First-principles data

Zn6Te5Se (No. 8)
functional: DFT (r2SCAN)
ΔHf: -0.59 eV atom⁻¹

TiCu4ZnAl2 (No. 123)
functional: SG4
ΔHf: -0.22 eV atom⁻¹

Li2MgSnSe2Te2 (No. 5)
functional: PBEsol+D3
ΔHf: -0.77 eV atom⁻¹

Sc2In3GaN6 (No. 12)
functional: DFT (LDA)
remark: doubtful: it includes the strain energy of another functional's geometry
ΔHf: -0.99 eV atom⁻¹

Sr2IrRuFe2Si4 (C222)
functional: DFT (r2SCAN)
remark: doubtful
ΔHf: -0.54 eV atom⁻¹

Ag2In (No. 227)
functional: DFT (r2SCAN)
ΔHf: 0.04 eV atom⁻¹

Y4RuAg3 (No. 123)
functional: DFT (PBEsol)
ΔHf: -0.34 eV atom⁻¹

CdNbIr2 (No. 123)
functional: RPA@r2SCAN
ΔHf: -0.32 eV atom⁻¹

BiAsTe2S (No. 10)
functional: MS1
remark: doubtful: it includes the strain energy of another functional's geometry
ΔHf: -0.09 eV atom⁻¹

Ti6InBi (No. 200)
functional: DFT (PBEsol)
ΔHf: -0.18 eV atom⁻¹

WTiSn2S8 (No. 12)
functional: N12
ΔHf: -0.52 eV atom⁻¹

ZnTa2O6 (No. 12)
functional: MS-B86bl
ΔHf: -2.31 eV atom⁻¹

YIrInGa4 (No. 123)
functional: hybrid DFT (HSE06)
remark: doubtful: it includes the strain energy of another functional's geometry
ΔHf: -0.63 eV atom⁻¹

BaSr3Hg4In4 (No. 6)
functional: BLYP
remark: doubtful: it includes the strain energy of another functional's geometry
ΔHf: -0.38 eV atom⁻¹

GaTaO4 (No. 30)
functional: hybrid DFT (HSE06)
ΔHf: -2.51 eV atom⁻¹

In3Ga3N2P2As2 (P1)
functional: DFT (LDA)
remark: doubtful: it includes the strain energy of another functional's geometry
ΔHf: -0.17 eV atom⁻¹